## tetradymite-type Bi$_{2}$Se$_{2}$Te, +3.6% uniaxial strain along [0001]
rev-vdW-DF2 results
median optical excitation energy: 2.086 eV
elastic strain energy: 3.198 meV per atom
uniaxial stress (tension positive): 0.869 GPa